Calculated properties

Compound; Symmetry; Method; Remark; Largest spin moment on one atom [μB]
Mn5Hg2S6Se; Imm2; HSE; not the ground state; 4.564